We ran DFT (r2SCAN) on a Sb substitutional on P (SbP) (site 2 of 2) in ordered Na0.5Li0.5FeP (P4mm) (on 1 of 8 sublattice sites) and found that its electronic DOS in a window of about ±0.4 eV centered on the Fermi energy is 0.555 states/eV per atom. When Nb2CrMn (Fm-3m) is calculated with DFT (r2SCAN), the cell length a is 6.131 Å. We ran vdW-DF-cx on a (100)-oriented surface of Ir4Ni (I4/m) (14.9 Å slab) (remark: doubtful: it includes the strain energy of another functional's geometry) and found that its specific surface energy is 3.73 J/m^2. We ran hybrid DFT (HSE06) on a F substitutional on O (FO) in Fr2WOCl5 (I4mm) (on 1 of 4 sublattice sites) (remark: doubtful: it includes the strain energy of another functional's geometry) and found that its energy of substitution is -0.13 eV. We ran DFT (PBEsol) on a (001)-oriented surface of Ni3Sn (Pmmn) (13.5 Å slab) and found that its workfunction is 4.73 eV. We ran optB86b-vdW on Ir substituting for Sr in SrCu2O2 (I41/amd) (25% Ir) and found that its M_tot per cell is 2.963 Bohr magnetons and its largest atomic spin magnetic moment is 1.498 Bohr magnetons. We ran PET-OMat-S (machine-learned potential) on a neutral As-on-Al antisite (next to 3 As and 1 Sb) in Al6As5Sb (C222) (24-atom cell, from the pure elements) and found that its formation energy is 1.77 eV. We ran HISS on a Sn substitutional on Si (Sn_Si) in V6RhSi (Pm-3) (on 1 of 4 sublattice sites) and found that its electronic DOS in a window of about ±0.4 eV centered on the Fermi energy is 0.657 states/eV per atom. When chalcopyrite magnesium germanium phosphide is calculated with DFT (r2SCAN), the cell length a is 5.759 Å and the unit-cell parameter c is 10.61 Å. We ran DFT (r2SCAN) on Pd2CuSn4 (R-3m) and found that its electronic DOS in a window of about ±0.2 eV centered on the Fermi energy is 0.351 states/eV per atom. When a neutral Cd-site vacancy (VCd) (site 3 of 3) in ordered Cd0.75Hg0.25Te (P3m1) (32-site supercell) is calculated with optB86b-vdW (remark: doubtful: the moment doesn't fit the electron count, so bands are partly filled on this k-mesh), the M_tot per cell is 0.556 Bohr magnetons and the largest atomic spin magnetic moment is 0.062 Bohr magnetons. We ran HISS+SOC on ordered PbS0.75Se0.25 (P21/m) and found that its calculated lowest direct bandgap is 0.432 eV.